| crystal | space group | system | theory | result |
|---|---|---|---|---|
| C4Ti3V | I4/mmm, No. 139 | - | GGA-PBEsol | atomic volume 10 Å^3/atom |
| C4Nb3Ta3 | Amm2, No. 38 | - | GGA-PBEsol | aggregate compressional wave velocity V_P 6.400 km/s; isotropic aggregate V_S 3.585 km/s; Debye temperature Θ_D from the average sound velocity 521.5 K |
| MgS3SeZn3 | P3m1, No. 156 | using the CdZn3S3Se cell parameters | HSE | computed band gap E_g 2.7 eV |
| CrNi3S4 | P-43m | - | r²SCAN+rVV10 | heat of formation -0.6 eV per atom |